Computed values

[r²SCAN+rVV10] orthorhombic (Pca2_1) ZrO2(001) ferroelectric capacitor with Ru(0001) electrodes at zero bias, 8 cation planes thick, hcp Ru strained to fit the film, abrupt single-domain model, polarization counted from cubic fluorite, planes counted from the interface that the polarization points away from (remark: not checked against measurements; the electrode is strained by up to 5.5%): mean cation Bader charge in cation plane 7 = 2.68 e, mean cation Bader charge in cation plane 8 = 2.43 e
[r²SCAN+rVV10] a shorted capacitor of tetragonal (P4mm) BaTiO3 (001) between SrO-ended SrRuO3(001) electrodes, 17 cation planes thick, ending in TiO2, cubic perovskite SrRuO3 strained to fit the film, abrupt single-domain model, with Al in place of all the outermost cations at its top interface, polarized toward the top interface, planes counted from the interface that the polarization points away from (remark: not checked against measurements): mean cation Bader charge in cation plane 7 = 2.29 e, mean cation Bader charge in cation plane 8 = 1.56 e, mean cation Bader charge in cation plane 9 = 2.29 e, mean cation Bader charge in cation plane 10 = 1.56 e, mean cation Bader charge in cation plane 11 = 2.29 e, mean cation Bader charge in cation plane 12 = 1.56 e
[r²SCAN+rVV10] P4mm PbTiO3(001) ferroelectric capacitor with SrO-terminated SrRuO3(001) top and bottom electrodes in short circuit, 9 cation planes thick, ending in TiO2, cubic perovskite SrRuO3 strained to fit the film, abrupt single-domain model, polarity named as it started, planes counted from the interface that the polarization points away from (remark: not checked against measurements; the film lost most of its polarization as it relaxed): mean cation Bader charge in cation plane 7 = 2.33 e, mean cation Bader charge in cation plane 8 = 1.44 e, mean cation Bader charge in cation plane 9 = 2.32 e
[r²SCAN+rVV10] shorted thin-film capacitor of wurtzite-structured Al0.67Sc0.33N(0001) with V-terminated VN(111) as top and bottom electrodes, 8 cation planes thick, ordered alloy with zigzag chains of the rarer cation, rock-salt VN strained to fit the film, abrupt single-domain model, planes counted from the interface that the polarization points away from (remark: not checked against measurements; an electrode reconstructed): mean cation Bader charge in cation plane 7 = 2.23 e, mean cation Bader charge in cation plane 8 = 1.81 e
[r²SCAN+rVV10] short-circuited Ru(0001)/wurtzite Al0.86Sc0.14N(0001)/Ru(0001) capacitor, 8 cation planes thick, ordered alloy with zigzag chains of the rarer cation, hcp Ru strained to fit the film, abrupt single-domain model, planes counted from the interface that the polarization points away from (remark: not checked against measurements): mean cation Bader charge in cation plane 7 = 2.32 e, mean cation Bader charge in cation plane 8 = 2.20 e
[r²SCAN+rVV10] a shorted capacitor of wurtzite Al0.86Sc0.14N (0001) between Mo(111) electrodes, 8 cation planes thick, ordered alloy with zigzag chains of the rarer cation, bcc Mo strained to fit the film, abrupt single-domain model, planes counted from the interface that the polarization points away from (remark: not checked against measurements; the electrode is strained by up to 5.8%): mean cation Bader charge in cation plane 7 = 2.32 e, mean cation Bader charge in cation plane 8 = 2.04 e
[r²SCAN+rVV10] a shorted capacitor of wurtzite AlN (0001) between N-ended HfN(111) electrodes, 8 cation planes thick, rock-salt HfN strained to fit the film, abrupt single-domain model, planes counted from the interface that the polarization points away from (remark: not checked against measurements): mean cation Bader charge in cation plane 7 = 2.40 e, mean cation Bader charge in cation plane 8 = 2.40 e
[r²SCAN+rVV10] short-circuited Pt(001)/PbTiO3(001)/Pt(001) capacitor with a tetragonal P4mm film, 17 cation planes thick, ending in TiO2, at -1% biaxial strain, fcc Pt strained to fit the film, abrupt single-domain model, planes counted from the interface that the polarization points away from (remark: not checked against measurements): mean cation Bader charge in cation plane 7 = 2.28 e, mean cation Bader charge in cation plane 8 = 1.43 e, mean cation Bader charge in cation plane 9 = 2.28 e, mean cation Bader charge in cation plane 10 = 1.43 e, mean cation Bader charge in cation plane 11 = 2.28 e, mean cation Bader charge in cation plane 12 = 1.43 e
[r²SCAN+rVV10] a shorted capacitor of wurtzite Zn0.67Mg0.33O (0001) between Al(111) electrodes, 8 cation planes thick, ordered alloy with zigzag chains of the rarer cation, fcc Al strained to fit the film, single domain, planes counted from the interface that the polarization points away from (remark: not checked against measurements; an electrode reconstructed; an interface reacted): mean cation Bader charge in cation plane 7 = 1.05 e, mean cation Bader charge in cation plane 8 = 0.63 e
[r²SCAN+rVV10] a shorted capacitor of polar (Pca21) Hf0.5Zr0.5O2 (001) between W(110) electrodes, 8 cation planes thick, ordered alloy, bcc W strained to fit the film, abrupt single-domain model, polarization counted from cubic fluorite, with Al in place of all the outermost cations and 1/2 O removed for each outermost cation at its top interface, polarized toward the top interface, planes counted from the interface that the polarization points away from (remark: not checked against measurements): mean cation Bader charge in cation plane 7 = 2.67 e, mean cation Bader charge in cation plane 8 = 2.13 e
[r²SCAN+rVV10] short-circuited metal-ferroelectric-metal capacitor with (001)-oriented Pca21 Hf0.5Zr0.5O2 and CoAl(110) electrodes, 8 cation planes thick, ordered alloy, CsCl-type CoAl strained to fit the film, abrupt single-domain model, polarization counted from cubic fluorite, planes counted from the interface that the polarization points away from (remark: not checked against measurements; the electrode is strained by up to 6.9%): mean cation Bader charge in cation plane 7 = 2.67 e, mean cation Bader charge in cation plane 8 = 2.37 e
[r²SCAN+rVV10] a shorted capacitor of polar (Pca21) HfO2 (001) between IrAl(110) electrodes, 8 cation planes thick, CsCl-type IrAl strained to fit the film, abrupt single-domain model, polarization counted from cubic fluorite, planes counted from the interface that the polarization points away from (remark: not checked against measurements): mean cation Bader charge in cation plane 7 = 2.65 e, mean cation Bader charge in cation plane 8 = 2.43 e